Computed values

r²SCAN run on LiCuMnS2 (space group P4_222, tetragonal) finished: magnetic moment = 0.00 μB/atom
GGA-PBE run on LiLuS2 (space group R-3m) finished: magnetic moment = 0.00 μB/atom
r²SCAN run on Cu2MgO4 (space group C2/c, monoclinic) finished: magnetic moment = 0.00 μB/atom
r²SCAN run on Lu2MgGa2 (space group P4/mbm, tetragonal) finished: magnetic moment = 0.00 μB/atom
r²SCAN run on VCoB4 (space group P6/mmm, hexagonal) finished: magnetic moment = 0.00 μB/atom
r²SCAN run on CoCrO(AsO4) (space group C2/c, monoclinic) finished: magnetic moment = 0.00 μB/atom
r2SCAN+rVV10 run on Rb4Cu4Br8Cl3 (space group P4/mmm) finished: magnetic moment = 0.03 μB/atom
r²SCAN run on NaLuS2 (space group R-3m, rhombohedral) finished: magnetic moment = 0.00 μB/atom
r2SCAN+rVV10 run on MnSeI (space group Pmmn, orthorhombic) finished: magnetic moment = 1.33 μB/atom
r²SCAN run on WO3 (space group P2_1/c, monoclinic) finished: magnetic moment = 0.00 μB/atom
rev-vdW-DF2 run on BaPb2O3 (space group Cm, monoclinic) finished: magnetic moment = 0.00 μB/atom
r2SCAN+rVV10 run on MgBe2MnTe4 (space group I-42m, tetragonal) finished: magnetic moment = 0.00 μB/atom